Calculated properties

CeCd(PO4)2 (I-4m2) by r²SCAN => first-neighbor distance r(P–O) 1.54 Å, first-neighbor distance r(Ce–O) 2.32 Å, first-neighbor distance r(Cd–O) 2.34 Å
Hg2GaCl (P21/m, No. 11) by HSE => calculated energy band gap 0.00 eV